Simulation summary

Q: What does r2SCAN-D4//ωB97X-D3(BJ) give for dissociative electron attachment to gas-phase CuI$_{2}$ yielding CuI⁻ + I (remark: not checked against measurements; the double hybrid and the other functionals disagree)?
A: The thermodynamic threshold (T = 0 K) is 0.77 eV.

Task: estimate the PBEsol ΔSCF on r2SCAN+rVV10 geometries result for a Cl atom (bonded to Zr, and to Al of the surface; one of 4 alike) of intact adsorbed ZrCl4 on NiAl(110) (clean surface) (coverage 1.08 per nm²) (remark: its lab check passed, but had no case like this).
Answer: Cl 2p3/2 binding energy (referenced to the Fermi level, calibrated to one measured line) 198.79 eV

Q: What does r2SCAN+rVV10 give for single Ta atom on unsupported 1H-phase WSe$_{2}$ monolayer with a pore left by removing one W and its full shell of six Se (where it lands)?
A: The Bader charge of Ta is 1.32 e, the Hirshfeld magnetic moment of Ta is 0.01 μ_B, the net magnetic moment (spin) is 1 μ_B, the shortest Ta-Se distance is 2.63 angstrom and the shortest Ta-W distance is 2.98 angstrom.

Q: What does a collision-limit estimate on CCSD(T)//PBE0-D3(BJ) give for the gas-phase reaction ReMe(CO)5 → ReMe(CO)4 + CO (remark: not checked against measurements)?
A: The log₁₀ of the upper-bound high-pressure-limit rate coefficient in s⁻¹ at 200 °C is 1.9, the log₁₀ of the upper-bound high-pressure-limit rate coefficient in s⁻¹ at 300 °C is 4.8 and the log₁₀ of the upper-bound high-pressure-limit rate coefficient in s⁻¹ at 400 °C is 6.9.

Q: What does DFT-PBEsol give for the asymmetric 33.6° grain boundary (-2 -13 5)/(-3 -3 2) (Σ33) in L12 Al3Sc (remark: not checked against measurements; a lower structure may exist)?
A: The E$_{GB}$ is 1.19 J/m².

Q: What does HSE06 on r2SCAN geometries give for an O atom (bonded to 1 In and 3 Zn; 3.06 Å from the defect) at interstitial H (charge +1; as a hydroxyl; nearest metals Zn at 2.2 Å, Zn at 2.3 Å, Zn at 2.4 Å, In at 2.8 Å and In at 2.9 Å) in a-In–Ga–Zn–O with cation ratio In:Ga:Zn = 5:1:6 (remark: such values missed their lab check; a learned potential made the glass; the sign means little, as η is near 1)?
A: The electric quadrupole coupling constant C_Q of the O-17 nucleus is 2.30 MHz.

Task: estimate the DFT-r2SCAN result for a Ga atom (bonded to 4 O; to 5 O without the defect; 2.31 Å from the defect) at an O vacancy holding one H (charge -1; as H on metal; the missing O was bonded to 3 Ga; nearest metals Ga at 1.4 Å, Zn at 2.0 Å, Ga at 2.3 Å, Zn at 3.0 Å and Ga at 3.2 Å) in a-In–Ga–Zn–O with cation ratio In:Ga:Zn = 1:2:1 (remark: not checked against measurements; a learned potential made the glass; metals trap two of the electrons, and in HSE06 such forms are almost never as stable as charge +1; without the cell's charged background, about 0.2 eV higher per unit of positive charge; with the core hole its sign may differ).
Answer: initial-state contribution to the Ga 1s binding energy shift from the average over Ga atoms in the defect-free film 0.10 eV and Ga 1s binding energy shift without final-state effects, relative to the same atom in the absence of the defect 0.20 eV

Q: What does LAK on r2SCAN geometries give for an O atom (bonded to 1 Ga and 2 Zn; 2.86 Å from the defect) at an O vacancy holding two H (charge 0; as two H on metals; the missing O was bonded to 2 In and 2 Zn; nearest metals Zn at 1.8 Å, In at 2.2 Å, In at 2.4 Å, Zn at 3.0 Å and Ga at 3.4 Å) in a-In–Ga–Zn–O with cation ratio In:Ga:Zn = 1:1:2 (remark: such values missed their lab check; a learned potential made the glass)?
A: The electric quadrupole coupling constant C_Q of the O-17 nucleus is 4.77 MHz.

Task: estimate the DFT-HSE06 result for Hf-site Mn in monoclinic HfO$_{2}$ [P2$_{1}$/c] (in its lowest form at each charge) (remark: the supercell may bias an open shell's anisotropy; it may have changed its form; not checked against measurements).
Answer: formation energy at -2% (001) biaxial strain relative to the unstrained crystal, charge state -1, Fermi level at the valence band maximum -76 meV

Q: What does PBEsol on r2SCAN+rVV10 geometries give for Al-for-Hf substitution at the (110)-plane 180° ferroelectric domain wall in o-phase (Pca2_1) Hf$_{0.5}$Zr$_{0.5}$O$_{2}$ (with the tetragonal pattern reversed and the polar layers in register, cations ordered in planes that alternate along c, charge -1, defect at (0, 0, 0) of the non-polar parent's cell, one defect per 74 Å² of wall, wall moving with oxygen crossing the cation plane) (remark: not checked against measurements; depends on the cell's width; uncorrected for its images' field, which can attract the wall)?
A: The domain-wall step barrier through the defect, easier direction is 0.219 eV, the domain-wall step barrier through the defect, harder direction is 0.359 eV, the overall migration barrier of the domain wall past the defect in the easier direction is 0.359 eV and the ΔE$_{barrier}$ for the DW to pass the defect, overall, harder direction is 0.410 eV.

Q: What does DD-PBE0 on HSE06 geometries give for N on the Al site in AlN (charge -3, spin 1/2, about C1 symmetry, nucleus: Al with 4 N at 1.79 to 1.89 Å, 1.79 Å from the atom with the most spin)?
A: The e²qQ/h of ²⁷Al is 7.86 MHz and the local spin population from Voronoi analysis is 0.026 electrons.

Task: estimate the DFT-r2SCAN result for a vacancy of Ga in InGaZnO4 [P2/m] (Ga and Zn ordered in rows, charge -3, atom: O with 1 Ga at 1.80 Å and 2 Zn at 1.89 to 1.99 Å, 2.2 Å from the defect).
Answer: O Bader charge q (ground state) -1.27 e and change in O Bader charge relative to the perfect crystal 0.03 e